First-principles data

When the (1 1 0) face of tetragonal RuPt$_{4}$Pd in P4/mmm (5.8 Å thick film) is calculated with r²SCAN, the density of states within about 0.2 eV of the Fermi level is 1.322 states/eV per atom. When the (0 1 0) face of monoclinic MnPdTe$_{4}$ in C2/m (8.0 Å thick film) is calculated with HLE17, the density of states within about 0.2 eV of the Fermi level is 0.491 states/eV per atom, the spin polarisation near the Fermi level is 27.33 % and the largest spin moment on one atom is 4.023 μB. We ran HSE06 on rhombohedral Sr$_{2}$LaRh in R3m and found that its density of states within about 0.2 eV of the Fermi level is 0.595 states/eV per atom and its mean Fermi velocity is 3.127 10⁵ m/s. We ran r²SCAN on Ag7Cu3 in P4mm and found that its density of states within about 0.2 eV of the Fermi level is 0.267 states/eV per atom. We ran rev-vdW-DF2 on the (0 1 0) face of monoclinic SrRh$_{2}$Bi$_{2}$ in P2$_{1}$/m (9.5 Å thick film) and found that its density of states within about 0.2 eV of the Fermi level is 0.756 states/eV per atom. When the (1 1 0) face of tetragonal Y$_{4}$NbN$_{5}$ in I4 (5.3 Å thick film) is calculated with LDA, the density of states within about 0.2 eV of the Fermi level is 0.627 states/eV per atom. When the (1 1 0) face of cubic ScRhCoIn in F-43m (8.8 Å thick film) is calculated with r²SCAN+rVV10, the density of states within about 0.2 eV of the Fermi level is 0.672 states/eV per atom. We ran r²SCAN+SOC on the (1 0 0) face of orthorhombic IrPdGe$_{2}$ in Pmn2$_{1}$ (5.4 Å thick film) and found that its density of states within about 0.2 eV of the Fermi level is 0.404 states/eV per atom. We ran PBEsol on the (100) surface of Cu2GeSe2Te in Imm2 (8.1 Å film) and found that its density of states within about 0.2 eV of the Fermi level is 0.186 states/eV per atom. When the (10-10) face of hexagonal Y$_{3}$Cu$_{2}$In$_{3}$ in P-62m (6.5 Å thick film) is calculated with HSE03 (remark: doubtful), the density of states within about 0.2 eV of the Fermi level is 0.947 states/eV per atom. When the (11-20) face of rhombohedral Mn$_{2}$ZnC in R3m (8.4 Å thick film) is calculated with PBEsol, the density of states within about 0.2 eV of the Fermi level is 0.667 states/eV per atom, the spin polarisation near the Fermi level is -2.95 % and the largest spin moment on one atom is 2.410 μB. When hexagonal La$_{3}$Pt$_{2}$CuIn$_{3}$ in P-62m is calculated with r²SCAN+SOC, the density of states within about 0.2 eV of the Fermi level is 0.556 states/eV per atom. When a (001)-cut slab of YZn$_{3}$ (thickness: approx. 10 Å) is calculated with TM, the density of states within about 0.2 eV of the Fermi level is 0.664 states/eV per atom. When a (001)-cut slab of Mg$_{2}$Pd$_{2}$Ga$_{3}$ (≈12-Å-thick layer with the outermost Ga substituted by In, indices in the ordered crystal's lattice basis) is calculated with HSE06, the density of states within about 0.2 eV of the Fermi level is 0.399 states/eV per atom. When a (001) film of Y2Sb (about 8 Å thick) is calculated with LDA, the density of states within about 0.2 eV of the Fermi level is 0.861 states/eV per atom. When the (1 1 0) face of cubic CuInSn in F-43m (4.5 Å thick film) is calculated with LDA (remark: doubtful), the density of states within about 0.2 eV of the Fermi level is 0.374 states/eV per atom.